Simulation summary

dissociation of Ir(CH2CHCH2)3* into Ir(CH2CHCH2)2* and CH2CHCH2* on the Ir(111) surface precovered with CH2CHCH2 at 3.1 nm⁻², 1.61 nm² cell; r²SCAN+rVV10//rev-vdW-DF2 (remark: the same calculation in rev-vdW-DF2 missed its lab check on clean surfaces' barriers); activation energy (E_a) relative to the adsorbed reactant state 0.57 eV